First-principles data

Calculations on Pd3Cd (I4/mmm) with linear response in PBEsol yield a λ of 0.36.